DFT results

When HfS4Sn (I41/a, no. 88) is calculated with r2SCAN meta-GGA (remark: doubtful: it includes the strain energy of another functional's geometry), the ΔE relative to R-3m is -249.3 meV atom⁻¹.
We ran PET-OMAD-S (machine-learned potential) on antimony (R-3m, no. 166) (remark: doubtful: it includes the strain energy of another functional's geometry) and found that its ΔE relative to R-3m is 0.05 meV atom⁻¹.
We ran DFT-LDA on rhombohedral graphite (C) (R-3m) (started as C2/m) (remark: doubtful: it includes the strain energy of another functional's geometry) and found that its ΔE relative to R-3m is 0.01 meV atom⁻¹.
When Pb2SSe (Pmm2) is calculated with DFT (PBEsol), the ΔE relative to R-3m is 12.78 meV atom⁻¹ and the hole eff. mass (directional harmonic avg.) is 0.121 m0.
We ran PBE+D3(BJ) on CaGe2 (I4/mmm) (remark: doubtful: it includes the strain energy of another functional's geometry) and found that its ΔE relative to R-3m is 160.3 meV atom⁻¹.
When zinc-blende GeSi (F-43m, no. 216) is calculated with DFT (PBEsol) (remark: doubtful: it includes the strain energy of another functional's geometry), the ΔE relative to R-3m is 4.82 meV atom⁻¹.
We ran PET-OMat-S (machine-learned potential) on CoFe (Cmmm) and found that its ΔE relative to R-3m is -85.74 meV atom⁻¹.
When 4H hexagonal silver is calculated with EAM (force field), the ΔE relative to R-3m is -0.06 meV atom⁻¹.